Calculated properties

With hybrid DFT (HSE06), we obtain for the neutral Va_{Nb} defect (site 5 of 7) in orthorhombic ordered Ta₀.₀₆₂₅Nb₀.₉₃₇₅ (No. 65) (in the niobium-rich limit, using a cell of 32 atoms) (remark: doubtful: it includes the strain energy of another functional's geometry) a formation energy of 3.23 eV.